## Cd$_2$MgS$_2$Se (space group Imm2), (100) surface, 10.4 Å film
HISS results
electron affinity χ: 3.70 eV